* Sr2AgIrO6 [P-1, No. 2], (010) slab, O termination above O and O: r2SCAN change in distance of the outermost O atoms from the slab midplane on relaxation -0.39 Å
* Sr2CoWO6 [P2_1/c, No. 14], (001) slab, half a plane of Sr termination above O: r2SCAN+U change in distance of the outermost Sr atoms from the slab midplane on relaxation -0.39 Å
* NdP [Fm-3m, No. 225], (110) slab, NdP termination above NdP: r2SCAN change in distance of the outermost Nd atoms from the slab midplane on relaxation -0.17 Å, change in distance of the outermost P atoms from the slab midplane on relaxation -0.02 Å
* antiperovskite Ca3GeN, (210) slab, half a plane of Ca2N termination above CaGe: r2SCAN change in distance of the outermost N atoms from the slab midplane on relaxation -1.18 Å